Task: estimate the r²SCAN result for tetragonal Ni₆Zn₂CN (P4/mmm).
Answer: modulus of rigidity 70 GPa and Young's modulus 189 GPa